| compound | symmetry | system | functional | result |
|---|---|---|---|---|
| Sr2Au3Al4Sn | P-4m2 | - | r2SCAN | bulk modulus 77 GPa |
| Ta2GeC | R3m | - | r2SCAN | N(EF) including spin-orbit coupling 0.23 per eV per atom |
| PuIr3B2 | P6/mmm | - | r2SCAN | unscreened plasma frequency 3.43 eV; rms electron group velocity at EF 4.41 ×10⁵ m/s; product of electrical resistivity ρ and carrier mean free path λ 20.0 ×10⁻¹⁶ Ω m²; lowest plasma frequency ωp 3.36 eV; maximum plasma frequency 3.46 eV; resistivity × MFP along the best axis 16.9 ×10⁻¹⁶ Ω m² |
| Na2Cu2Zr3S8 | C2/m | - | r2SCAN | average volume per atom 20.6 Å3/atom |
| CaCo2Si4O12 | C2 | - | r2SCAN+U | crystal density 3.61 g/cc |
| YRuGa4 | Pmma | Ru-99 Moessbauer spectrometry | r2SCAN | Ru isomer shift relative to Ru metal -0.35 mm/s; e²qQ for Ru 0.10 mm/s; main component Vzz of the EFG tensor at Ru 1.23 ×10²¹ V/m²; asymmetry parameter η of the Ru EFG tensor 0.05 |
| CsScTeSe | R3m | - | r2SCAN+rVV10 | E_above_hull 20 meV per atom; cohesive energy 4.21 eV per atom; crystal density 5.00 g/cc; SOC-corrected formation energy -1.652 eV per atom |
| Mn2PdS4 | Fd-3m | - | r2SCAN | abs. cross section per particle volume (small sphere in water, 400–700 nm) 18 μm²/μm³; abs. cross section per particle volume (small sphere in water, 700–1350 nm) 7.6 μm²/μm³ |
| MgV4O4(PO4)4 | P-1 | - | r2SCAN+U shifted to the HSE06 gap | calculated absorption edge offset above Eg 0.02 eV; photon energy hν at the 10 per micron onset of direct absorption 1.77 eV; ideal solar cell efficiency for a 0.5 μm thick absorber with direct absorption only 26.7 % |
| Ca3Ni2Si7 | Cmmm | - | r2SCAN | ΔEf -0.39 eV per atom |
| ordered Zr2.5Ti0.5In2 | P4/mmm | - | r2SCAN | ρ × λ (worst axis) 33.9 ×10⁻¹⁶ Ω m² |
| NbReSi | Ima2 | - | r2SCAN | mean imaginary part of the interband dielectric function from 800 to 2500 nm 33 |